Calculated properties

At the r2SCAN with HSE06 band edges level, a sodium vacancy (V_Na) in KNaNdTaO5 in No. 129 (remark: 4f levels left out) shows a transition level above valence band (+3/+2) of 0.48 eV, a transition level below conduction band (+3/+2) of 4.49 eV, a transition level above valence band (0/-1) of 1.17 eV and a transition level below conduction band (0/-1) of 3.81 eV.
At the r²SCAN level, the vacancy-carbon pair (V_O–C_O) in β-Ga2O3 in No. 12 shows a transition level above valence band (+2/0) of 1.87 eV and a transition level above valence band (0/-2) of 2.80 eV.
At the DD-RSH-CAM level, a copper vacancy (V_Cu) in Cu2InAlTe4 in No. 82 (site 2c at 0 0.5 0.25) shows a transition level above valence band (0/-1) of 0.05 eV and a transition level below conduction band (0/-1) of 1.85 eV.
At the r²SCAN level, an oxygen divacancy (V_O–V_O) in alpha-SnO shows a transition level above valence band (+2/0) of 0.04 eV.
At the HSE level, fluorine at the oxygen position (F_O) in Ga7AlO12 in No. 2 (site 2i at 0.45 0.22 0.44) shows a transition level above valence band (+1/0) of 4.34 eV and a transition level below conduction band (+1/0) of 0.04 eV.
According to r2SCAN with HSE06 band edges, a native germanium interstitial (Ge_i) in Zr3GeO8 in No. 121 (remark: further charges may be stable) has a transition level above valence band (+4/+2) of 3.23 eV, a transition level below conduction band (+4/+2) of 2.49 eV, a transition level above valence band (+2/0) of 3.44 eV, a transition level below conduction band (+2/0) of 2.29 eV, a transition level above valence band (0/-2) of 4.44 eV and a transition level below conduction band (0/-2) of 1.28 eV.
At the r2SCAN with HSE06 band edges level, the hydrogen interstitial (H_i) in Mg4P6N12S in No. 217 shows a transition level above valence band (+1/-1) of 3.94 eV and a transition level below conduction band (+1/-1) of 2.41 eV.
At the HSE level, Al vacancy in K2LiAlP2 in Ibam (remark: further charges may be stable) shows a transition level above valence band (-1/-2) of 1.09 eV, a transition level below conduction band (-1/-2) of 1.56 eV, a transition level above valence band (-2/-3) of 1.40 eV and a transition level below conduction band (-2/-3) of 1.24 eV.
At the HSE level, fluorine at the tellurium position (F_Te) in CdBeTe2 in No. 122 shows a transition level above valence band (+1/-1) of 1.29 eV, a transition level below conduction band (+1/-1) of 1.45 eV, a transition level above valence band (-1/-3) of 2.62 eV and a transition level below conduction band (-1/-3) of 0.12 eV.
According to HSE, F on O's site in WO3 in Pbcn (site 8d at 0.22 0.49 0.01) (remark: further charges may be stable) has a transition level above valence band (+1/0) of 2.88 eV and a transition level below conduction band (+1/0) of 0.00 eV.
At the HSE level, Al on W's site in 2H-WSe2 in P63/mmc (remark: further charges may be stable) shows a transition level above valence band (0/-1) of 0.56 eV and a transition level below conduction band (0/-1) of 0.96 eV.
At the HSE level, a nitrogen-on-gallium antisite defect (N_Ga) in Mg2GaPN4 in No. 31 shows a transition level above valence band (+2/+1) of 0.59 eV, a transition level below conduction band (+2/+1) of 3.46 eV, a transition level above valence band (+1/0) of 1.13 eV and a transition level below conduction band (+1/0) of 2.92 eV.
According to HSE, magnesium at the indium position (Mg_In) in BaIn2O4 in No. 14 (site 4e at 0.08 0.24 0.19) (remark: further charges may be stable) has a transition level above valence band (+2/+1) of 0.44 eV, a transition level below conduction band (+2/+1) of 2.33 eV, a transition level above valence band (+1/-1) of 0.82 eV and a transition level below conduction band (+1/-1) of 1.96 eV.
At the HSE level, the sulfur-niobium pair (S_O–Nb_Hf) in m-HfO2 (remark: Nb_Hf–S_O(+7) may not be converged; a level of Nb_Hf–S_O may be missing) shows a transition level above valence band (+7/+5) of 0.63 eV and a transition level below conduction band (+7/+5) of 5.06 eV.
At the r2SCAN with HSE06 band edges level, carbon at the oxygen position (C_O) in Bi2O2(SeO4) in No. 68 (site 16i at 0.16 0.18 0.41) (remark: further charges may be stable) shows a transition level above valence band (+2/+1) of 1.64 eV, a transition level below conduction band (+2/+1) of 1.89 eV, a transition level above valence band (+1/0) of 2.06 eV and a transition level below conduction band (+1/0) of 1.47 eV.
At the PBE0 level, the silicon-sulfur pair (Si_Al–S_N) in AlN shows a transition level above valence band (+2/+1) of 4.57 eV and a transition level above valence band (+1/0) of 4.69 eV.
At the r2SCAN+rVV10 with HSE06 band edges level, Hg vacancy in MgHgSe2 in P-4m2 (remark: further charges may be stable) shows a transition level above valence band (+2/0) of 0.38 eV, a transition level below conduction band (+2/0) of 1.13 eV, a transition level above valence band (-1/-2) of 0.89 eV and a transition level below conduction band (-1/-2) of 0.62 eV.
According to r2SCAN with HSE06 band edges, a native sodium interstitial (Na_i) in K5Na3Mo4O16 in No. 1 (remark: further charges may be stable) has a transition level above valence band (+1/0) of 4.01 eV and a transition level below conduction band (+1/0) of 1.87 eV.
At the r2SCAN with HSE06 band edges level, an aluminum vacancy (V_Al) in Al5C3N in No. 186 (site 2b at 1/3 2/3 0.89) (remark: further charges may be stable) shows a transition level above valence band (-2/-3) of 1.29 eV and a transition level below conduction band (-2/-3) of 0.34 eV.
According to DD-RSH-CAM, a native beryllium interstitial (Be_i) in HgBeS2 in No. 33 (remark: further charges may be stable) has a transition level above valence band (+2/+1) of 2.25 eV, a transition level below conduction band (+2/+1) of 0.70 eV, a transition level above valence band (+1/0) of 2.25 eV and a transition level below conduction band (+1/0) of 0.69 eV.
At the DD-RSH-CAM level, Se vacancy in Ag2In2SeS3 in C2 (remark: further charges may be stable) shows a transition level above valence band (+2/0) of 0.61 eV and a transition level below conduction band (+2/0) of 1.16 eV.
According to r2SCAN with HSE06 band edges, P on N's site in Ca(N3)2 in Fddd (site 16g at 0.12 0.12 0.5) has a transition level above valence band (+1/0) of 0.85 eV, a transition level below conduction band (+1/0) of 3.92 eV, a transition level above valence band (0/-1) of 2.98 eV, a transition level below conduction band (0/-1) of 1.79 eV, a transition level above valence band (-1/-2) of 3.60 eV and a transition level below conduction band (-1/-2) of 1.16 eV.
At the DD-RSH-CAM level, F on S's site in Sr(SCN)2 in C2/c shows a transition level above valence band (+1/-1) of 2.01 eV and a transition level below conduction band (+1/-1) of 4.51 eV.
According to r2SCAN with HSE06 band edges, a native titanium interstitial (Ti_i) in ordered inverse spinel Zn2TiO4 (remark: further charges may be stable) has a transition level above valence band (+4/+3) of 2.98 eV and a transition level below conduction band (+4/+3) of 1.18 eV.